First-principles data

AuPdSrGe2 (F222) by HSE06 -> volume per atom 20.6 Å^3/atom